At the LAK on r²SCAN geometries level, a Ga atom (bonded to 5 O; 3.47 Å from the defect) at an O vacancy with one H 2.9 Å away (charge -1; as H on metal; the missing O was bonded to 3 Ga; the metals nearest to the vacant site are Ga at 1.5 Å, Ga at 1.6 Å, Ga at 2.1 Å, Ga at 3.1 Å and Ga at 3.5 Å) in amorphous Ga-Zn-O with Ga:Zn = 5:1 (remark: such values missed their lab check; a learned potential made the glass; metals trap two of the electrons) shows a quadrupole coupling C_Q of ⁷¹Ga of 21.6 MHz. At the DFT (r2SCAN) level, a Ga atom (neighbours O at 1.83, 1.85, 1.86, 1.93 and 2.31 Å; nearest metal Ga at 2.94 Å; 1.93 Å from the defect) at an O vacancy (charge +2; the missing O was bonded to 3 Ga; nearest metals Ga at 1.9 Å, Ga at 2.2 Å, Ga at 2.9 Å, Ga at 3.0 Å and Ga at 3.2 Å) in a-Ga2O3 (remark: such values missed their lab check; a learned potential made the glass; includes a lasting rearrangement of the glass) shows a quadrupole coupling C_Q of ⁷¹Ga of 19.0 MHz and a field-gradient asymmetry η of 0.63.